[r2SCAN ΔSCF on r2SCAN+rVV10 geometries] amorphous HfO₂ bearing 6.7 fluorine atoms per square nanometer, surface Hf atom (bonded to 3 O and 3 F, and to O of the adsorbate; 2.7 Å below the adsorbate-free surface's top heavy atom) beside intact adsorbed H2O, coverage 0.84 per nm² (remark: its lab check passed, but had no case like this; one small patch, and a learned potential made the glass; the surface is metastable, as it has a lower form; its calibration, in a metal, may not carry over; a bond of the surface opens; less sure for a transition metal in a compound): binding energy E_b of the hafnium 4f7/2 level with respect to the vacuum level of the surface without adsorbates (calibrated to one measured line) = 22.61 eV
[r2SCAN+rVV10] Si(111) capped by a monolayer of Cl, one on each topmost Si, etch step F2(g) → F (on its neighbour Si) + F (on the site's own Si), with the surface's Si-Si and Si-Si (the named bond) parted, and Si-Cl formed (the first reaction of F2 near the Si-Si back bond of (*Si)2SiCl2; once the site has reacted with 1 Cl2), 1.15 nm² cell (remark: this method missed its lab check on barriers; a structure isn't fully relaxed; an adsorbed atom starts beneath the surface; another bond may react more easily; includes the strain of a crowded layer): E_a from the adsorbed state = 0.49 eV, E_TS − E_separated reactants = 0.36 eV, reverse activation energy = 8.04 eV, overall activation barrier (maximum energy increase from any state to a subsequent one) = 0.49 eV
[optB86b-vdW on r2SCAN geometries] cubic AlMo₃ (Pm3̄n, no. 223), Ag impurity, rich limits set by the pure elements or spontaneous vacancies, ignoring other compounds (remark: the same calculation in r2SCAN missed its lab check; this route is in doubt): Mo-rich equilibrium activation enthalpy of diffusion via V_Mo, with its most stable site as the zero of energy = 6.35 eV, equilibrium activation energy Q for diffusion via Mo vacancies in the Al-rich limit, measured from its lowest-energy site = 5.12 eV
[rev-vdW-DF2] reaction Rh(acac)(cod)* → Rh(cod)* + acac* on Rh(211) precovered with 7.9 NH per nm², 1.78 nm² cell, acac: acetylacetonate, cod: 1,5-cyclooctadiene (remark: this method missed its lab check on clean surfaces' barriers; the clean surface was searched harder than the layer; it binds differently on the clean surface): ΔΔE_TS (covered − clean, each vs. gas phase) = 2.92 eV